First-principles data

| Formula | Case | Method | Remark | Result |
|---|---|---|---|---|
| bare α-Al2O3(0001) | ordered monolayer of the amine C12H27N (R-NH2 → RNH2*, R = dodecyl), 5.11 molecules per nm², 1 per cell | BEEF-vdW on rev-vdW-DF2 geometries | not checked against measurements | ΔE_rxn per molecule (vs uncoated surface + gas, negative if favourable) -1.76 eV |
| surface reaction CH3N(CH)CH3* + O* ⟶ CH3N(C)CH3* + OH* on the W(110) slab | - | RPBE//rev-vdW-DF2 | - | barrier height from the separately adsorbed reactants 1.19 eV |
| amorphous HfO2 with 6.7×10¹⁴ OH/cm² | tetrakis(ethylmethylamido)hafnium adsorbed on a full inhibitor layer of butanethiol (bound by BuSH + OH* → C4H9S* + H2O; 3.3 per nm²), A = 1.19 nm² per cell | transition-state theory on optB88-vdW//r²SCAN+rVV10 | not checked against measurements; one patch of a glass that a learned potential made; with estimated vibrations | log10 k_des (k_des in s⁻¹) for desorption of the intact molecule at 150 °C 7.6; log10 k_des (k_des in s⁻¹) for desorption of the intact molecule at 250 °C 10.1; log10 k_des (k_des in s⁻¹) for desorption of the intact molecule at 350 °C 11.7 |
| TaI5 + AlH3 → TaHI4 + AlH2I (gas-phase ligand exchange) | - | PW6B95-D3(BJ)//ωB97X-D3(BJ) | not checked against measurements | TS enthalpy at 298 K relative to separated reactants (singlet pathway, step 2 of 2) -113.8 kJ/mol |
| the reaction Mo((CH3)3CN)2Cl2* + AlH2* → Mo((CH3)3CN)2Cl* + AlH2Cl* on Mo(110) | - | RPBE//rev-vdW-DF2 | this method puts whole depositions too far uphill | reaction energy E_rxn, non-interacting separate adsorbates -0.19 eV |
| solid C4H9F3Si (SMILES C[Si](C)(C)C(F)(F)F) | molecular crystal, space group P21/m, Z = 2 in the primitive cell | rev-vdW-DF2 | - | Si-C bond length (avg.) 1.889 Å; closest approach of fluorine and hydrogen atoms in different molecules 2.62 Å; intermolecular d_min(H···H) 2.40 Å; closest approach of carbon and hydrogen atoms in different molecules 3.08 Å |
| the first transition state in the aqueous cleavage of the Si-O bond of SiF3-OSiH3 (a cluster model of SiO2) by HF with H3PO4 | 3 further explicit waters, etchant at 1 mol/L, its parts already together, associative path; at this point: Si-F forms and H transfer | B3LYP-D4/C-PCM | - | internuclear distance of the scissile Si–O bond to the leaving group 1.580 Å; unsigned wavenumber of the imaginary mode 107 1/cm; interatomic distance r(Si-F) for the developing bond 2.749 Å; attack angle relative to the bond to the leaving group 76 ° |
| gas-phase reaction [GaPh3]2 → 2 GaPh3 | - | r²SCAN-D4//PBE0-D3(BJ) | not checked against measurements; the dimer is a loose pair | dissociation enthalpy at 298 K 61.4 kJ/mol |